HfO2 (space group Pca2_1, no. 29), (Si_Hf + V_Hf) complex, C1 geometry, q = -4
functional: r2SCAN
bond length Si-O (the shortest at the defect): 1.581 Å
net spin moment: 0 μB